Q: What does RPBE+D3 give for a sheet of BiSbSeTe2 [R3m] (1 layer) (remark: doubtful)?
A: The electron affinity is 4.69 eV.

Task: estimate the GGA-PBE result for FeCoNi₂B₄ [Pm].
Answer: density of states within about 0.4 eV of the Fermi level 0.390 states/eV per atom

Q: What does GGA-PBEsol give for Ga₃P₂As (100) [I-4m2] (t_film = 5.8 Å)?
A: The surface energy is 0.86 J/m2.

Task: estimate the GGA-PBEsol result for InGaZnO₄ (11-20) [R3m] (t_film = 8.3 Å).
Answer: surface energy 1.12 J/m2

Task: estimate the WC result for a (110) film of PdHg (about 11 Å thick).
Answer: work function 4.55 eV

Task: estimate the GGA-PBE result for wurtzite GaN (10-10) [P6₃mc] (t_film = 5.6 Å).
Answer: surface energy 1.41 J/m2

Task: estimate the GGA-PBE result for LiMg₂Sn (010) [Cm] (t_film = 5.0 Å) (remark: doubtful: it includes the strain energy of another functional's geometry).
Answer: surface energy 0.55 J/m2

Q: What does HSE06+D3(BJ) give for a neutral Bi-on-Sb antisite (BiSb) in K₂Hg₂BiSb [P-6m2] (supercell of 24 atoms)?
A: The theoretical gap between filled and empty levels is 0.032 eV.

Q: What does MACE-MPA-0 (machine-learned potential) give for ordered TaAs₁.₅P₀.₅ [C2/m]?
A: The bulk modulus is 145 GPa.

Task: estimate the GGA-PBE result for the (010) surface of TiCrH [Amm2] (8.0 Å film) (remark: doubtful).
Answer: surface energy 2.05 J/m2

Task: estimate the GGA-PBEsol result for MoSi2-type HfPd₂ (110) (t_film = 12.1 Å).
Answer: work function 4.30 eV

Task: estimate the GGA-PBEsol result for L10 FeNi (110) (t_film = 8.7 Å).
Answer: magnetic moment 1.70 μB/atom

Task: estimate the GGA-PBE result for a neutral As vacancy defect (VAs) in ordered AlAs₀.₅P₀.₅ [P-4m2] (supercell of 32 atoms).
Answer: theoretical widest gap near the Fermi level 0.370 eV and theoretical gap between filled and empty levels 0.000 eV

Task: estimate the GGA-PBE result for TaAs (100) [I4₁md] (t_film = 6.9 Å).
Answer: ionization potential 4.79 eV

Q: What does AM05 give for ordered Hf₀.₅Ti₀.₅O₂ (100) [P-42₁m] (t_film = 7.1 Å) (remark: doubtful: it includes the strain energy of another functional's geometry)?
A: The surface energy is 1.07 J/m2.

Task: estimate the GGA-PBE result for PdSn4 [Ccce] (remark: doubtful).
Answer: density of states within about 0.2 eV of the Fermi level 0.334 states/eV per atom